Simulation summary

NaRh2O4 in Pnma by r2SCAN => ρλ product along the least favorable axis 302 ×10⁻¹⁶ Ω m², current spin polarization -62 %
β-CoCsO₂ by r2SCAN+U => mean Bader effective charge Q_B of Cs 0.86 e, mean Bader effective charge Q_B of Co 1.55 e, mean Bader effective charge Q_B of O -1.20 e
cubic InFe₃Sr₄O₁₂ in Im3̄m, cubic by r2SCAN+U => bare Drude plasma energy 2.72 eV, solar absorptance of an opaque sample 70 %, luminous transmittance of a 10 nm thick film 67 %, mean ε2 over 800–2500 nm (interband only, no Drude term) 4.3
orthorhombic SnK₄Te₂Se₂ in Pnma, orthorhombic by HSE06 => theoretical electronic band gap 2.4 eV
rhombohedral Au₂Pt₇La₃ in R3̄m, rhombohedral by r2SCAN => heat of formation -1.0 eV per atom
tetragonal GaPtRhZr in I4̄m2, tetragonal by r2SCAN => mean Bader effective charge Q_B of Zr 1.74 e, mean Bader effective charge Q_B of Rh -0.75 e, mean Bader effective charge Q_B of Pt -1.24 e, mean Bader effective charge Q_B of Ga 0.25 e
BaGa2(P2O7)2 in P-1 by r2SCAN => bulk modulus B 66 GPa
Rb2Pu3S6 in C2/m by r2SCAN+rVV10 => E above hull 9 meV atom⁻¹, cohesion energy 4.76 eV per atom, volumetric mass density 5.47 g cm⁻³, formation energy with SOC -1.913 eV per atom
Ti2ZnC in R-3m by r2SCAN => bare Drude plasma energy 3.67 eV, smallest principal Drude plasma energy ħω_p 3.08 eV, lowest plasmon energy 16.21 eV, solar absorptance of an opaque sample 47 %, luminous transmittance of a 10 nm thick film 32 %, width of the hyperbolic frequency range 0.00 eV
Tl2MnBr4Cl in P4/mmm by r2SCAN+U+rVV10 => lightness in the CIE L*a*b* color space 40, CIELAB a* -1, b* (CIELAB color) -5, CIELAB chroma 6
hexagonal Ru₃NdB₂ in P6/mmm, hexagonal by r2SCAN => bare Drude plasma energy 4.55 eV, smallest principal Drude plasma energy ħω_p 4.09 eV, lowest plasmon energy 15.24 eV, quasi-static Q_LSPR (−ε_1/ε_2) at 633 nm 0.08, solar absorptance of an opaque sample 39 %, luminous transmittance of a 10 nm thick film 33 %
tetragonal AlGaLa₆ in I4/mmm, tetragonal by r2SCAN => nearest-neighbour La–Al distance 3.27 Å, nearest-neighbour La–Ga distance 3.27 Å, nearest-neighbour La–La distance 3.49 Å
Rb4Au2BiSb in Amm2 by r2SCAN+rVV10 => effective mass of holes in the c direction 1.4 m₀, hole effective mass along the b axis 2.7 m₀, a-axis hole effective mass 2.8 m₀
tetragonal RhSmSi₃ in I4mm, tetragonal by r2SCAN => mean atomic volume 17 Å³/atom
monoclinic MnMgRbTe₃ in P2₁/m, monoclinic by r2SCAN+rVV10 => mean atomic volume 34 Å³/atom
monoclinic In₃CuBa₂ in Cm, monoclinic by r2SCAN => average Bader volume per Ba atom 29.5 Å^3, average Bader volume per Cu atom 23.9 Å^3, average Bader volume per In atom 32.7 Å^3
triclinic C₁₅H₁₄F₂O₃S in P1̄, triclinic by r2SCAN+rVV10 => occupation n_3p per S atom 1.4, mean energy of the filled sulfur 3p states measured from the valence band edge -7.09 eV, occupation n_2p per F atom 5.3, mean energy of the filled fluorine 2p states measured from the valence band edge -5.72 eV
Sr3Zn3Si in C2/m by r2SCAN => mean Bader effective charge Q_B of Sr 1.27 e, mean Bader effective charge Q_B of Zn -0.87 e, mean Bader effective charge Q_B of Si -1.20 e
trigonal SnSb₄Te₇ in P3̄m1, trigonal, 119Sn Mössbauer spectrum by r2SCAN+rVV10 => Sn IS vs. CaSnO₃ or SnO₂ 3.43 mm/s, quadrupole splitting (QS) at the Sn site -0.03 mm/s, main component V_zz of the EFG tensor at Sn 0.35 ×10²¹ V/m², EFG asymmetry parameter η at the Sn site 0.00
tetragonal NpF₅ in I4/m, tetragonal by r2SCAN+rVV10 shifted to the HSE06 gap => RI (long-wavelength limit) 1.62, optical permittivity ε_opt 2.63, n(589 nm) 1.64, double refraction at long wavelengths 0.138, optical anisotropy Δn (589 nm) 0.144, Abbe number 50
monoclinic Al₂YLa₆ in C2/m, monoclinic by r2SCAN (remark: metallic, and in good metals electrons carry most of the heat) => B/G ratio 1.86, longitudinal elastic wave velocity (v_l) 3.19 km s⁻¹, transverse elastic wave velocity v_t 1.79 km s⁻¹, average sound speed v_avg 1.99 km s⁻¹, Debye temperature 185 K, minimum lattice thermal conductivity 0.37 W/(m·K)
tetragonal Mg₄CaSi₂ in P4₂/mnm, tetragonal by r2SCAN => interband part of Im ε(ω) at a photon energy of 0.5 eV 38, interband part of Im ε(ω) at a photon energy of 0.75 eV 24, interband part of Im ε(ω) at a photon energy of 1 eV 17, interband part of Im ε(ω) at a photon energy of 1.25 eV 20, interband part of Im ε(ω) at a photon energy of 1.5 eV 20, interband part of Im ε(ω) at a photon energy of 2 eV 29
tetragonal Rh₃Ni in I4/mmm, tetragonal by r2SCAN => interband part of Im ε(ω) at a photon energy of 3 eV 16, interband part of Im ε(ω) at a photon energy of 5 eV 4.6
C40 MoSi₂ by r2SCAN => hole effective mass in the ab plane 0.54 m₀, effective mass of holes in the c direction 0.45 m₀